## B2 RhAl (Pm-3m), r2SCAN structure
HSE results
ballistic conductance per area (across the (001) plane): 0.437 ×10¹⁵ S/m²
ballistic conductance per area (across the (110) plane): 0.387 ×10¹⁵ S/m²
ballistic conductance per area (across the (111) plane): 0.392 ×10¹⁵ S/m²

## amorphous InGaZnO4 quenched at 3 K/ps, In atom (bonded to 7 O at 2.14 to 2.46 Å), defect-free, quenched sample 7
r²SCAN with semicore states results
remark: such values missed their lab check, which had only other elements; a learned potential made the glass
quadrupole coupling C_Q of ¹¹⁵In: -136 MHz

## cleavage of the Si–N bond of the silicon nitride cluster model Si(NHSiH3)F2-NHSiH3 by HF in aqueous solution, 3 further explicit waters, etchant at 1 mol/L, an alternative to the lowest path found, associative path
ωB97M-V/SMD//B3LYP-D4 results
remark: this method missed its lab check; ωB97M-V's Si-N barriers are far below those from measured etch rates
Gibbs energy barrier at 25 °C (largest rise from the reactants or any minimum reached first): 40.1 kJ/mol

## O⁻ production by DEA to gas-phase VO(NH2)2 with V(NH2)2 as the neutral fragment
B2GP-PLYP-D3(BJ)//ωB97X-D3(BJ) results
remark: not checked against measurements
thermochemical threshold energy at 0 K: 5.62 eV